DFT results

Q: What does r²SCAN give for the hexagonal SnRbP (10$\bar{1}$0) surface (P6$_3$mc)?
A: The surface energy is 0.44 J/m2.

Q: What does r2SCAN+rVV10 give for the cubic Zn$_6$Ru$_9$GeSb$_8$ (210) surface (Fm$\bar{3}$m)?
A: The surface energy is 1.89 J/m2.

Q: What does GGA-PBEsol give for the trigonal Sc$_2$CsS$_3$ (0001) surface (P$\bar{3}$m1)?
A: The surface energy is 0.35 J/m2.

Q: What does r²SCAN give for the tetragonal Zn$_3$Li$_4$S$_5$ (105) surface (I$\bar{4}$m2) (remark: may be polar)?
A: The surface energy is 0.62 J/m2.

Q: What does r²SCAN give for the hexagonal thorium monocarbide (10$\bar{1}$0) surface (P6$_3$/mmc)?
A: The surface energy is 1.17 J/m2.

Task: estimate the r²SCAN result for the (100) surface of Gd8CuGa7O24 (P21/c).
Answer: surface energy 1.49 J/m2

Task: estimate the r²SCAN result for the tetragonal AlCo$_6$Ge (100) surface (P4/mmm).
Answer: surface energy 1.96 J/m2

Q: What does r²SCAN give for the rhombohedral Pt$_4$Y$_3$ (4$\bar{3}$$\bar{1}$1) surface (R$\bar{3}$)?
A: The surface energy is 1.28 J/m2.

Task: estimate the r2SCAN+rVV10 result for the (101) surface of Ba2PdH4 (P21/c).
Answer: surface energy 0.63 J/m2

Task: estimate the r²SCAN result for the trigonal Ta$_2$CSe (0001) surface (P$\bar{3}$m1).
Answer: surface energy 0.04 J/m2

Task: estimate the r²SCAN result for the tetragonal AlGa$_3$N$_4$ (102) surface (I$\bar{4}$2m).
Answer: surface energy 2.15 J/m2

Task: estimate the r²SCAN result for cubic BaPt4Th (110) (F-43m) (remark: perhaps lowered by a distortion).
Answer: surface energy 0.87 J/m2

Task: estimate the r²SCAN result for the tetragonal Cu$_{17}$IrP$_9$ (411) surface (I$\bar{4}$m2).
Answer: surface energy 0.97 J/m2

Task: estimate the r²SCAN result for the (0001) surface of MgMoN2 (P63/mmc).
Answer: surface energy 2.76 J/m2

Q: What does r²SCAN give for the rhombohedral Al$_2$Fe$_4$WTi (10$\bar{1}$1) surface (R3m)?
A: The surface energy is 2.30 J/m2.

Q: What does r²SCAN give for the (11-26) surface of Ca3(PO4)2 (R-3m)?
A: The surface energy is 0.84 J/m2.

Task: estimate the r2SCAN+rVV10 result for the (11-1) surface of IrSiTe (C2/c).
Answer: surface energy 1.47 J/m2

Task: estimate the r²SCAN result for the tetragonal Hg$_2$Cu$_3$Pd$_2$ (105) surface (I4mm).
Answer: surface energy 1.10 J/m2

Q: What does r2SCAN+rVV10 give for the (010) surface of CdSi2As3I (Ama2)?
A: The surface energy is 0.22 J/m2.

Task: estimate the r2SCAN+D4 result for a (001) slab of triclinic (C$_{16}$H$_{17}$ONSe)(C$_{16}$H$_{17}$O$_2$N) (P1).
Answer: surface energy 0.16 J/m2

Q: What does r²SCAN give for the (21-30) surface of CaAl3 (P63/mmc) (remark: perhaps lowered by a distortion)?
A: The surface energy is 0.79 J/m2.

Task: estimate the r2SCAN+rVV10 result for the orthorhombic Si$_5$B$_{11}$C$_5$P$_{11}$ (010) surface (Pmm2).
Answer: surface energy 2.38 J/m2

Q: What does r²SCAN give for the orthorhombic Ta$_2$CaO$_4$ (130) surface (Cmcm) (remark: perhaps lowered by a distortion)?
A: The surface energy is 0.80 J/m2.

Task: estimate the r2SCAN+rVV10 result for the (110) surface of Mg4Se3S (P-43m).
Answer: surface energy 0.66 J/m2

Task: estimate the r²SCAN result for the cubic AlPt$_2$Li (111) surface (Fm$\bar{3}$m).
Answer: surface energy 1.51 J/m2

Task: estimate the r²SCAN result for the tetragonal GaCoNb$_4$ (112) surface (P4/mcc) (no spin).
Answer: surface energy 2.50 J/m2

Q: What does r²SCAN give for the (011) surface of Ir3In6Te (Fmm2)?
A: The surface energy is 0.96 J/m2.

Task: estimate the r²SCAN result for the (121) surface of Ni4Rh (I4/m).
Answer: surface energy 2.06 J/m2

Q: What does r²SCAN give for the hexagonal Be$_3$Ir (10$\bar{1}$0) surface (P6$_3$/mmc)?
A: The surface energy is 1.61 J/m2.

Q: What does r²SCAN give for the rhombohedral Pd$_5$Cs$_{12}$C$_{10}$ (11$\bar{2}$0) surface (R$\bar{3}$)?
A: The surface energy is 0.10 J/m2.

Q: What does r²SCAN give for the monoclinic Al$_4$ZnNb$_{10}$ (111) surface (P2/m)?
A: The surface energy is 2.40 J/m2.

Task: estimate the r²SCAN result for the tetragonal Zn$_2$GeSiAs$_4$ (101) surface (I$\bar{4}$).
Answer: surface energy 0.80 J/m2